In3Ga3AsSb5 (Cm)
functional: PET-OMat-S (machine-learned potential)
longitudinal speed of sound in a polycrystal: 3.652 km/s
transverse speed of sound in a polycrystal: 2.054 km/s
elastic Debye temperature: 214.2 K

intermetallic MoRe (R-3m), (10-10) surface, 6.4 Å film
functional: DFT-LDA
density of states within about 0.2 eV of the Fermi level: 1.175 states/eV per atom

3C-SiC (F-43m), Al substituting for Si, 1 in 16
functional: GGA-PBE
remark: doubtful
net spin moment of the cell: 0.264 μB
largest spin moment on one atom: 0.015 μB

Ga5AlP6 (gallium aluminum phosphide) (Cm), (010) surface, 17.3 Å film
functional: HSE06@PBE
ionization potential: 5.82 eV

SnBi2Te4 (tin bismuth telluride), 2D slab
functional: r2SCAN meta-GGA
ionization potential: 5.14 eV

CrZn2Te3 (Imm2)
functional: revPBE
density of states within about 0.2 eV of the Fermi level: 0.421 states/eV per atom
spin polarisation near the Fermi level: 100 %
largest spin moment on one atom: 3.402 μB

Tl2ZnI3Cl (P21)
functional: AM05
hole mass (harmonic mean over directions): 0.756 m_e
shear modulus (Hill average): 3.39 GPa
Young's modulus (Hill average): 9.31 GPa
highest zone-centre vibration of the computed cell: 290.5 cm⁻¹
Poisson's ratio (Hill average): 0.373
longitudinal speed of sound in a polycrystal: 1.683 km/s

W4SSe7 (P3m1), Ga atom occupying a W lattice site (site 1 of 4), 1 in 12
functional: r2SCAN+rVV10
remark: doubtful
net spin moment of the cell: 0.137 μB
largest spin moment on one atom: 0.039 μB

In2Ga4AsSb5 (Pm), Sn atom occupying a Sb lattice site (site 4 of 5), 10% Sn
functional: r2SCAN meta-GGA
lattice constant a: 7.546 Å
lattice constant b: 4.357 Å
lattice constant c: 10.88 Å
mean distance from the doped site to its 4 nearest neighbours: 2.718 Å
change in volume per atom: -0.347 %

Li2TaNbO6 (lithium tantalum niobium oxide) (R-3)
functional: MACE-MPA-0 (machine-learned potential)
bulk modulus: 141 GPa

cadmium dichloride (CdCl2) (R-3m), 2D slab, 3 layers
functional: revPBE+D3(BJ)
ionization potential: 7.90 eV

intermetallic TiTaAl6 (P4/mmm)
functional: GGA-PBEsol
density of states within about 0.4 eV of the Fermi level: 0.312 states/eV per atom

trigonal tellurium
functional: DFT-LDA
theoretical gap between filled and empty levels: 0.043 eV

TlGaPAs (P3m1), (11-20) surface, 4.1 Å film
functional: GGA-PBEsol
mean distance to the nearest neighbour: 2.394 Å
distance between the film's outermost nuclei: 2.944 Å
shortest distance between two atoms: 2.299 Å

Hf2ZrSTe3Se2 (Cm)
functional: r2SCAN+rVV10
density of states within about 0.4 eV of the Fermi level: 0.161 states/eV per atom

intermetallic FeNi2 (I4/mmm)
functional: GGA-PBE
lowest optical phonon at the zone centre (negative if imaginary): 173.4 cm⁻¹